Calculated properties

germanium-doped α-Ga<sub>2</sub>O<sub>3</sub> (R-3c), 6.25% Ga-site substitution, 2.6×10²¹ cm⁻³, periodic neutral impurities, r2SCAN lattice of the undoped host, spin-orbit coupling neglected
functional: TASK on r2SCAN geometries
remark: the same calculation in HSE06 missed its lab check
optical mass m<sub>opt</sub> of the unperturbed host bands filled to the same electron concentration: 0.539 mₑ
unscreened intraband plasma energy ħω_p of the dopant-free host with the Fermi level rigidly shifted to the same electron density: 2.57 eV

chlorine-doped α-Ga<sub>2</sub>O<sub>3</sub> (R-3c), 4.17% O-site substitution, 2.6×10²¹ cm⁻³, periodic neutral impurities, r2SCAN lattice of the undoped host, spin-orbit coupling neglected
functional: r2SCAN
remark: the same calculation in HSE06 missed its lab check
optical mass m<sub>opt</sub> of the unperturbed host bands filled to the same electron concentration: 0.538 mₑ
unscreened intraband plasma energy ħω_p of the dopant-free host with the Fermi level rigidly shifted to the same electron density: 2.58 eV